First-principles data

(001) Hf4ZrN4 surface in I4/m, #87 by r2SCAN meta-GGA (remark: on (001), next to Hf and Zr) => final-state energy for H2 dissociation onto adjacent sites (r2SCAN) -1.04 eV
(01-18) Ge5Te6 surface in R-3m, #166 by r2SCAN meta-GGA (remark: on (01−18), next to Ge and Te) => final-state energy for H2 dissociation onto adjacent sites (r2SCAN) 0.62 eV